Computed values

TaNb2VC2 (Cm); DFT-PBE; volume per atom 13.4 Å³ per atom
AlBSb2 (#187); PBE+D3(BJ); calculated band gap 0.00 eV